amorphous In-Ga-Zn oxide (In:Ga:Zn = 2:1:1), O atom (bonded to 1 In, 1 Ga and 1 Zn; 3.11 Å from the defect) at an O vacancy holding one H (charge +1; as H on metal; the missing O was bonded to 3 In and 1 Zn; nearest metals In at 1.9 Å, In at 2.2 Å, In at 2.3 Å, Ga at 3.5 Å and Zn at 3.5 Å) by r²SCAN (remark: such values missed their lab check; a learned potential made the glass; includes a lasting rearrangement of the glass) → C_Q (e²qQ/h) of ¹⁷O 5.13 MHz, η (EFG) 0.78
Si in Fd-3m, copper interstitial at the Lomer edge dislocation, Burgers vector 1/2⟨110⟩, line along ⟨110⟩, glide plane (001), core structure: 5/7 ring, one defect per 15.4 Å of line by r²SCAN (remark: this method missed its lab check; the crystal between the cell's cores is strongly sheared) → Eb to the dislocation (q = +1, Eb > 0 attractive) 0.29 eV, Eb to the dislocation (q = 0, Eb > 0 attractive) 0.55 eV, Eb to the dislocation (q = -1, Eb > 0 attractive) 0.87 eV
gas-phase reaction AlH2(OEt) → AlH(OEt) + H by PBE0-D3(BJ) → Al-L bond length in the reactant (L = leaving ligand, bound through H) 1.584 Å, total WMBO to the leaving ligand 0.89, k_rel (relaxed force constant) of the bond undergoing dissociation 211 N/m, atoms-in-molecules (AIM) charge on the leaving ligand in the reactant -0.74 e, De to unrelaxed fragments 348 kJ mol⁻¹
CH3F adsorbed on bare α-Al2O3(0001), coverage 0.73 per nm², intact by HSE06-D3//r²SCAN+rVV10 (remark: not checked against measurements) → adsorption energy (negative if bound) -1.00 eV
near-interface N vacancy in Si3N4/Si(001), 3.2 Å inside amorphous Si3N4 from interface 1, site with 3 bonds to Si, EF set at EV of Si, exchange with N2 molecules by HISS (remark: one site in one model; the defect moves or rebonds away from this site; not checked against measurements) → formation energy (q = -1) 4.11 eV
Rh cluster with 6 atoms on Ru(0001), putative global minimum, unreacted with the surface by GGA-PBEsol (remark: the same calculation in r2SCAN+rVV10 missed its lab check; a larger cell may hold a lower, longer shape) → fragmentation energy into adsorbed clusters of 4 and 2 atoms 1.42 eV
CH3CC(a) → CH2CC(a) + H(a) on the Cu(111) facet by rev-vdW-DF2 (remark: this method missed its lab check) → forward activation barrier from the adsorbed reactant 1.39 eV
amorphous SiO2 with 4.1 OH/nm², reaction O-H* + Hf(OiPr)4 → O-Hf(OiPr)3* + iPrOH (Hf(OiPr)4 = tetraisopropoxohafnium) at a full inhibitor layer of bis(dimethylamino)dimethylsilane (bound by SiMe2(NMe2)2 + H* → SiC4H12N* + C2H7N; 2.1 per nm²), lateral cell area: 1.45 nm² by rev-vdW-DF2//r²SCAN+rVV10 (remark: not checked against measurements; one patch of a glass that a learned potential made; the slab has a lower form) → reaction energy to the adsorbed products, relative to the separated reactants -0.54 eV
isolated neutral Ti–Cd atom pair, spin-polarized (unrestricted), lowest state found by scalar-relativistic r²SCAN → ⟨S²⟩ at 0.7 Å 6.02, ⟨S²⟩ at 0.8 Å 6.03, ⟨S²⟩ at 0.9 Å 6.03, ⟨S²⟩ at 1 Å 6.03, ⟨S²⟩ at 1.1 Å 6.03, ⟨S²⟩ at 1.2 Å 6.03
gas-phase dissociative ionization e⁻ + SeH(OMe) → SeH + OCH3⁺ (rearranged) + 2 e⁻ by CCSD(T)//ωB97X-D3(BJ) (remark: not checked against measurements) → Eth (thermochemical, 0 K) 9.32 eV
isolated neutral Mg–Br atom pair, lowest-energy state found, classical scattering from the repulsive branch, Mg incident on Br at rest, as a function of laboratory energy by scalar-relativistic r²SCAN (remark: not checked against measurements) → nuclear stopping cross section per target atom at a projectile energy of 130 eV 156 eV Å²
BHCl2 adsorbed on the Mo(111) surface by optB88-vdW//rev-vdW-DF2 (remark: the same calculation in rev-vdW-DF2 missed its lab check) → adsorption energy E_ads (negative = bound) -2.50 eV, formation energy (gas-phase references: HCl, BH3, H2) -4.29 eV
SiClF3* on Ni/Si-terminated NiSi(111) by rev-vdW-DF2 → ΔE_ZPE,ads 0.02 eV, Bader charge on the adsorbate (net) -0.05 e, work function change upon adsorption at one adsorbate per 1.16 nm² 0.00 eV, top harmonic vibrational frequency of the adsorbed species 964 cm^-1
hydroxylated hexagonal La2O3(0001) (10.0 OH nm⁻²), reaction O-H* + Hf(NEtMe)4 → O-Hf(NEtMe)3* + HNEtMe (first ligand exchange), 1.20 nm² slab cell by transition-state theory on rev-vdW-DF2//r²SCAN+rVV10 (remark: r2SCAN+rVV10 missed its lab check on barriers; crowded by its periodic images) → common logarithm of the rate constant in s⁻¹ for the adsorbed reactant to cross the barrier at 100 °C 10.7, common logarithm of the rate constant in s⁻¹ for the adsorbed reactant to cross the barrier at 200 °C 11.1, common logarithm of the rate constant in s⁻¹ for the adsorbed reactant to cross the barrier at 300 °C 11.4, common logarithm of the rate constant in s⁻¹ for the adsorbed reactant to cross the barrier at 400 °C 11.6
reactant complex of the gas-phase reaction Zr(N(CH3)2)4 + SiH3OH → Zr(N(CH3)2)3(OSiH3) + HN(CH3)2, singlet; second reactant: a molecular model of a lone silanol, in its smallest model; surface modeled: silica by PBE0-D3(BJ)//ωB97X-D3(BJ) (remark: not checked against measurements) → ΔH_298 with respect to the isolated reactants -65.5 kJ mol⁻¹
the aqueous cleavage of the Ga-As bond of GaCl2(H2O)-AsH2 (a cluster model of GaAs) by H3PO4, 3 further explicit waters, etchant at 1 mol/L, an alternative to the lowest path found, a path on which the metal first binds the new group by PBE0-D3(BJ)/SMD//B3LYP-D4 (remark: this method missed its lab check; the metal has fewer neighbors than in many solids, so may react far more easily than its film; the metal may hold too few waters; ωB97M-V's barriers on metals are below measured ones) → ΔG‡ at 25 °C (maximum rise in G from the reactants or any prior minimum) 50.4 kJ mol⁻¹
2×1-reconstructed Si0.5Ge0.5(100) surface, one H per dimer atom, etch step H2O2(g) → H2O (near the surface, with no covalent bond to it) + O (on its neighbour Si and a further Si), with the surface's Si-Si parted (the first reaction of H2O2 near the Ge-Si back bond of (*Si)2(*SiH)GeH), at a site where one Si atom starts bonded to Si at 2.35, Ge at 2.38, Ge at 2.40, Ge at 2.41 Å, 1.22 nm² cell by transition-state theory on HSE06-D3(BJ)//r²SCAN+rVV10 (remark: r2SCAN+rVV10 missed its lab check on barriers; another bond may react more easily; one random arrangement of the alloy) → log10 of the reaction rate per free site (s⁻¹) from the gas at 1 Torr and 25 °C -10.3, log10 of the reaction rate per free site (s⁻¹) from the gas at 1 Torr and 250 °C -4.8, log10 of the reaction rate per free site (s⁻¹) from the gas at 1 Torr and 600 °C -1.7, lg(k/s⁻¹) at 25 °C, reactant already adsorbed -4.5, lg(k/s⁻¹) at 250 °C, reactant already adsorbed 2.5, lg(k/s⁻¹) at 600 °C, reactant already adsorbed 6.3
a-Si3N4 with 4.3 NH2/nm² and 4.3 NH/nm², reaction [C2H4S2]H* + MoO2Cl2 → [C2H4S2]MoO2Cl* + HCl at a full inhibitor layer of 1,2-ethanedithiol (bound by ethanedithiol + NH2* → C2H5S2* + NH3; 3.4 per nm²), less one molecule per cell,, lateral cell area: 1.16 nm² by r²SCAN+rVV10 (remark: one patch of a glass that a learned potential made; the reference layer relaxed to a lower form; the slab has a lower form) → d(H–Cl) of the reacting pair at the TS 1.46 Å, d(Mo–S) of the reacting pair at the TS 2.43 Å, d(S–H) of the reacting pair at the TS 1.75 Å, d(Mo–Cl) of the reacting pair at the TS 2.93 Å
AlN, As substituting for N (As_{N}), charge +1, spin 1/2, about C3v symmetry, nucleus: N with 4 Al at 1.88 to 1.91 Å, 3.19 Å from the atom with the most spin, mean of 3 alike by HSE → ¹⁴N principal hyperfine coupling constant (smallest in magnitude) 2.64 MHz, intermediate-magnitude principal value of the ¹⁴N hyperfine tensor 2.69 MHz, principal ¹⁴N hyperfine coupling constant of largest magnitude 9.54 MHz, core spin-polarisation contribution to the ¹⁴N Fermi contact term -2.18 MHz
dissociation of adsorbed CH2NH into CH2N* and H* on Al-terminated Al3Ti(110) by rev-vdW-DF2 (remark: this method missed its lab check) → forward activation barrier from the adsorbed reactant 0.75 eV, apparent activation barrier, referenced to the gas-phase reactant -0.83 eV
La on Al's site in a stack of amorphous Al2O3 between Mo(110) electrodes, 2.7 Å from the electrode's outer plane at interface 1, at a site bonded to 4 O, 8.9×10¹³ per cm² by LAK (remark: one site in one model; includes a wider rearrangement of the stack; only its sign was checked against measurements) → ΔSBH for electrons (positive = increase in effective work function) 0.14 eV
a-InGaZnO (In:Ga:Zn = 10:1:1), In atom (neighbours O at 2.07, 2.09, 2.12, 2.18 and 2.22 Å; nearest metal Zn at 3.30 Å; 2.28 Å from the defect) at an O vacancy (charge +2; the missing O was bonded to 3 In and 1 Zn; nearest metals Zn at 2.1 Å, In at 2.2 Å, In at 2.3 Å, In at 2.3 Å and Ga at 3.4 Å) by LAK ΔSCF on r²SCAN geometries (remark: not checked against measurements; a learned potential made the glass; without the cell's charged background, about 0.2 eV higher per unit of positive charge) → In 3d binding energy relative to the average for indium in the defect-free film 0.25 eV
gas-phase reaction PdCl2(tmeda) → PdCl(tmeda) + Cl, tmeda: tetramethylethylenediamine by PBE0-D3(BJ) (remark: not checked against measurements) → bond dissociation energy at 298 K (as an enthalpy) 328.1 kJ mol⁻¹, reaction entropy at 298 K and 1 bar 163 J/(mol K)
TiSi in Pnma, bound H–vacancy pair, with the vacancy on the Si site,, H at a site neighboring 3 Ti by r²SCAN (remark: not checked against measurements) → ZPE-uncorrected E_bind(H_i–vacancy) with attraction taken as positive 1.17 eV, Eb of interstitial H to the vacancy (with ZPE, Eb > 0 for attraction) 1.16 eV
zinc-blende BP in F-43m, interstitial Cu atom (Cu_{i}), in the q = +1 charge state by r²SCAN → separation between the copper atom and each of its 4 nearest boron atoms 2.05 Å, Cu–B stretching force constant for the 4 nearest B neighbors 6.4 eV/Å², separation between the copper atom and each of its 6 nearest phosphorus atoms 2.36 Å, Cu–P stretching force constant for the 6 nearest P neighbors 3.9 eV/Å²
amorphous InGaZnO4, O atom (neighbours Ga at 1.93 Å (which has 6 O), Zn at 1.94 Å (5 O), In at 2.07 Å (5 O)), defect-free, quenched sample 5, 1 eV broadening, energy scale calibrated to ZnO's measured peak by r²SCAN with half a core hole (remark: not checked against measurements; a learned potential made the glass) → peak absorption cross section at the oxygen K edge (1st peak out of 2) 1.15 Mb, O K-edge absorption cross section at the 2nd of 2 peaks 0.85 Mb
gaseous Rh(thd), name: (2,2,6,6-tetramethyl-3,5-heptanedionato)rhodium by PBE0-D3(BJ)//ωB97X-D3(BJ) (remark: a ground state's spin is unsure) → S–T gap E_triplet − E_singlet (without ZPVE) 0.05 eV
electron ionization of gaseous SnF3(NH2) with neutral loss of SnF3 to leave NH2⁺ and 2 free electrons by PBE0-D3(BJ)//ωB97X-D3(BJ) (remark: not checked against measurements) → Eth (thermochemical, 0 K) 14.08 eV
6-atom molybdenum nucleus on the graphene surface, putative global minimum, unreacted with the surface by rev-vdW-DF2 (remark: the same calculation in r2SCAN+rVV10 missed its lab check) → per-atom dissociation energy of the supported cluster into isolated adatoms 3.54 eV, E/atom above the bulk metal 2.83 eV, energy released per atom on forming the adsorbed cluster from free gas-phase atoms (positive if exothermic) 3.93 eV, fragmentation energy into adsorbed clusters of 4 and 2 atoms 4.69 eV, fragmentation energy into adsorbed clusters of 3 and 3 atoms 5.23 eV
insertion reaction Zn(CH3)2 + SiF2 → Zn(SiF2CH3)(CH3) in the gas phase by ωB97X-D3(BJ) → Hirshfeld charge of the zinc atom in the product 0.42 e, Hirshfeld charge of the silicon atom in the product 0.32 e
gas-phase reaction Sr(MeCp)2 → Sr(MeCp) + MeCp by a collision-limit estimate on ωB97M(2)//PBE0-D3(BJ) (remark: not checked against measurements) → upper-bound log10 k(p→∞) at 200 °C, with k in s⁻¹ -19.7, upper-bound log10 k(p→∞) at 300 °C, with k in s⁻¹ -12.8, upper-bound log10 k(p→∞) at 400 °C, with k in s⁻¹ -7.9
NH3(a) → NH2(a) + H(a) on the Ir(211) facet by optB88-vdW//rev-vdW-DF2 (remark: not checked against measurements) → reaction energy with each species adsorbed separately -0.57 eV